First-principles data

formula & space group & system & functional & ionization energy [eV] \\
\hline
monoclinic NaSbS2 & C2/c & (001) surface, 8.5 Å film & PBEsol+D3 & 4.62 \\